| formula | symmetry | functional | result |
|---|---|---|---|
| Ba7Sc6Al2O19 | P63/mmc, no. 194 | DFT (r2SCAN) | electrons per atom (filled shells, Ba 5p) 5.9; band centre from the valence band top (filled shells, Ba 5p) -10.94 eV; electrons per atom (filled shells, Sc 3d) 1.3; band centre from the valence band top (filled shells, Sc 3d) -2.21 eV; electrons per atom (filled shells, Al 3p) 0.8; band centre from the valence band top (filled shells, Al 3p) -3.04 eV |
| wolframite-type InVO4 | - | DFT (r2SCAN) | electrons per atom (filled shells, O 2p) 4.8; band centre from the valence band top (filled shells, O 2p) -2.50 eV |
| LaYTe2 | R3m, no. 160 | r2SCAN+rVV10 | electrons per atom (filled shells, La 5d) 2.3; electrons per atom (filled shells, La 4f) 0.2; band centre from the Fermi level (filled shells, La 4f) -2.32 eV; electrons per atom (filled shells, Y 4d) 2.2; electrons per atom (filled shells, Te 5s) 1.6; band centre from the Fermi level (filled shells, Te 5s) -12.38 eV |
| InAsS3 | Cmc21, no. 36 | r2SCAN+rVV10 | electrons per atom (filled shells, In 5s) 0.9; band centre from the valence band top (filled shells, In 5s) -6.46 eV; electrons per atom (filled shells, In 5p) 1.6; electrons per atom (filled shells, As 4s) 1.9; band centre from the valence band top (filled shells, As 4s) -10.01 eV; electrons per atom (filled shells, As 4p) 2.6 |
| Ba2SnO2Se2 | I4/mmm, no. 139 | DFT (r2SCAN) | electrons per atom (filled shells, Ba 5p) 5.9; band centre from the valence band top (filled shells, Ba 5p) -11.52 eV; electrons per atom (filled shells, Sn 5s) 1.0; band centre from the valence band top (filled shells, Sn 5s) -6.86 eV; electrons per atom (filled shells, Sn 5p) 1.2; band centre from the valence band top (filled shells, Sn 5p) -3.77 eV |
| CsCl-type IrGa | Pm-3m, no. 221 | DFT (r2SCAN) | electrons per atom (filled shells, Ir 5d) 8.1; band centre from the Fermi level (filled shells, Ir 5d) -3.83 eV; electrons per atom (filled shells, Ga 4s) 1.0; band centre from the Fermi level (filled shells, Ga 4s) -8.88 eV; electrons per atom (filled shells, Ga 4p) 2.1; band centre from the Fermi level (filled shells, Ga 4p) -5.80 eV |
| AuAlSn | P4/nmm, no. 129 | DFT (r2SCAN) | electrons per atom (filled shells, Au 5d) 9.5; band centre from the Fermi level (filled shells, Au 5d) -6.06 eV; electrons per atom (filled shells, Al 3p) 2.1; band centre from the Fermi level (filled shells, Al 3p) -4.31 eV; electrons per atom (filled shells, Sn 5s) 1.5; band centre from the Fermi level (filled shells, Sn 5s) -7.32 eV |
| ZnF3 | Pm-3m, no. 221 | DFT (r2SCAN) | electrons per atom (filled shells, Zn 3d) 9.6; band centre from the Fermi level (filled shells, Zn 3d) -4.64 eV; electrons per atom (filled shells, F 2p) 5.6; band centre from the Fermi level (filled shells, F 2p) -1.72 eV |
| Ba3CaCuSi6O17 | Ama2 | r2SCAN+U | electrons per atom (filled shells, O 2p) 5.2; band centre from the valence band top (filled shells, O 2p) -3.01 eV |
| TiVMoAl | F-43m, no. 216 | DFT (r2SCAN) | electrons per atom (filled shells, Al 3p) 2.5; band centre from the Fermi level (filled shells, Al 3p) -2.85 eV |
| NaRaTiNbO6 | F-43m | DFT (r2SCAN) | electrons per atom (filled shells, Ti 3d) 2.0; band centre from the valence band top (filled shells, Ti 3d) -3.08 eV; electrons per atom (filled shells, Nb 4d) 2.6; band centre from the valence band top (filled shells, Nb 4d) -3.57 eV; electrons per atom (filled shells, O 2p) 5.0; band centre from the valence band top (filled shells, O 2p) -2.13 eV |
| Pb2(BO3)F | P63/m | DFT (r2SCAN) | electrons per atom (filled shells, O 2p) 4.9; band centre from the valence band top (filled shells, O 2p) -2.71 eV; electrons per atom (filled shells, F 2p) 5.6; band centre from the valence band top (filled shells, F 2p) -2.85 eV |